Calculated properties

[HSE06-D3(BJ)//r2SCAN+rVV10] bulk solid phase of LiF (Fm-3m), etch reaction LiF(s) + THF(g) → LiF(THF)(g) (remark: only r2SCAN+rVV10 has a lab check's verdict): overall reaction energy, normalised to the number of atoms removed = 2.22 eV
[rev-vdW-DF2//r2SCAN+rVV10] bulk PdCl2 (Pnnm), etch reaction PdCl2(s) + 2 CF3COOH(g) → Pd(CF3COO)2(g) + 2 HCl(g) (remark: only r2SCAN+rVV10 has a lab check's verdict): overall reaction energy, normalised to the number of atoms removed = 2.36 eV